Simulation summary

the study of a defect in DD-RSH-CAM (with r²SCAN+rVV10's lattice and size correction) gives hydrogen at an interstitial site in LiAsO3 (space group Pnna) a depth of the hydrogen interstitial donor level below the conduction band edge, from DD-RSH-CAM of 1.67 eV, a DD-RSH-CAM acceptor transition level of the defect relative to the valence band maximum of 4.86 eV, a DD-RSH-CAM energy separation between the deepest defect level and the nearer of the VBM and CBM of 1.67 eV and a DD-RSH-CAM defect formation energy of the +1 hydrogen interstitial at the valence band edge (relative to gaseous H2) of -3.39 eV.
DFT (r2SCAN) gives PbPd2Mg(210) surface (space group Fm-3m) a surface energy σ of 0.98 J m-2.
DFT (r2SCAN) predicts that Nb35WN18 (space group Cm) has a bulk elastic modulus of 272 GPa.
r²SCAN+rVV10 gives SnZnSbP(021) surface (space group Cc) a surface energy σ of 0.68 J m-2.
DFT (r2SCAN) gives Ta2ThLa2N6 (space group I4/mmm) a formation energy of -1.67 eV/atom.
DFT (r2SCAN) gives Pd9Si2 (space group Pnma) an elastic shear modulus of 40 GPa and an E of 112 GPa.
DFT (r2SCAN) predicts that CuW5C4 (space group P-6m2) has a magnetic moment of 0.00 μB per atom.
hybrid DFT (HSE06) predicts that Nb2AgO6 (space group Pbcn) has a computed smallest valence-to-conduction band separation at the same k-point of 2.18 eV.
DFT (r2SCAN) predicts that NaSi13C12H9 (space group P1) has a bulk elastic modulus of 54 GPa.
DFT (r2SCAN) predicts that TaSbO5 (space group Cc) has a bulk elastic modulus of 143 GPa.
r²SCAN+U+rVV10 predicts that Ti2GeMoP6O24 (space group R3) has a formation energy of -2.48 eV/atom.
DFT (r2SCAN) gives Mo3Hf5O19 (space group P-1) a formation energy of -3.00 eV/atom.
r²SCAN+rVV10 predicts that Sc2AuAgO4(001) surface (space group P2/c) has a surface energy σ of 1.02 J m-2.
r²SCAN+rVV10 gives OsIrSbTeSeS (space group Pc) (NSP calculation) a mass per unit volume of 10.72 g/cm³ and a cohesive energy (E_coh) of 4.90 eV/atom.
r²SCAN+D4 gives TaTe2 (space group C2/m) an elongation of the crystal's equilibrium form of 1.16, a flatness of the equilibrium crystal shape of 2.2, a fraction of the Wulff shape covered by the predominant {hkl} family of 42 %, a weighted surface energy γ̄ (Wulff shape) of 0.34 J m-2, an energy of formation for a particle 5 nanometres in size of -0.338 eV/atom and a sphericity of the Wulff shape of 0.82.
DFT (LDA) gives Na3Pt (space group P63/mmc) (compare: elements) a volume in the local-density approximation of 22.04 Å^3/atom and an E_f (LDA) of -0.002 eV/atom.